First-principles data

formula & space group & case & method & remark & result \\
\hline
As1 F5 O1 Rb2 & I4mm, No. 107 & - & r2SCAN+D3(BJ) & doubtful & hole mass (harmonic mean over directions) 3.875 m_e \\
Br3 Cl1 Cs2 Mg1 & Immm, No. 71 & - & HSE06+BSE & - & refractive index at 589 nm with excitons 1.885 \\
Cl6 Mn1 Na2 Pb1 & R3, No. 146 & neutral vacancy on the Na sublattice (V_{Na}) (site 1 of 2), 30-atom supercell, referenced to the pure elements & PBEsol & - & formation energy 3.2 eV \\
Bi1 Ir1 Sb1 & P2₁/c, No. 14 & - & r2SCAN+SOC & doubtful: it includes the strain energy of another functional's geometry & formation energy -0.2 eV per atom \\
rock-salt SnTe & Fm-3m & Ru substituting for Sn, 1 in 16 & TM & doubtful: it includes the strain energy of another functional's geometry & substitution energy 1.9 eV \\
F6 Nb1 Pb1 & Fm3̄m, No. 225 & (110) slab, thickness t = 9.4 Å & PET-MAD-S 1.6 (machine-learned potential) & - & surface energy 0.2 J/m² \\
Cr1 Fe1 Si1 V1 & F4̄3m, No. 216 & neutral vanadium-on-Fe antisite, 32-atom supercell, referenced to the pure elements & PBEsol & - & formation energy 0.3 eV \\
As1 Ga2 In1 N2 & Imm2, No. 44 & - & PBEsol & - & transverse speed of sound in a polycrystal 2.530 km/s; elastic Debye temperature 336.6 K \\
Ga3 La1 N6 Y2 & C2, No. 5 & - & HSE06 & - & mean distance from La to its 4 nearest neighbours 2.504 Å; mean distance from Y to its 4 nearest neighbours 2.328 Å \\
MgHgSi2P4 & I-4 & Cd substituting for Hg, 1 in 5 & WC & doubtful: it includes the strain energy of another functional's geometry & substitution energy 0.1 eV \\
Al4 Pt3 Ti1 Y2 & P4̄m2, No. 115 & neutral Y-on-Pt antisite (Y_{Pt}) (5-fold site), 30 atoms per supercell & TASK & - & density of states within about 0.4 eV of the Fermi level 0.502 states/eV per atom \\
Ag11 Ca1 Zn1 & P1̄, No. 2 & - & BEEF-vdW & - & density of states within about 0.4 eV of the Fermi level 0.311 states/eV per atom \\
Sr3BiS4 & I4/mmm & - & r2SCAN+SOC & - & density of states within about 0.2 eV of the Fermi level 0.114 states/eV per atom \\
ordered Cd₀.₇₅Zn₀.₂₅S & Pm, No. 6 & neutral vacancy on the S sublattice (V_{S}) (site 3 of 8), 32-atom supercell, referenced to the pure elements & SevenNet-l3i5+D3(BJ) (machine-learned potential) & - & formation energy 3.1 eV \\
Ge6 Ta1 V2 & C222, No. 21 & Mo-on-vanadium substitution (Mo_{V}), on 1 of 8 sublattice sites & PET-MAD-S 1.6 (machine-learned potential) & - & substitution energy 0.1 eV \\
As1 Se2 & - & neutral vacancy on the As sublattice (V_{As}) in a sheet, 30 atoms per supercell & PBEsol & doubtful & net spin moment of the cell 0.474 μB; largest spin moment on one atom 0.038 μB \\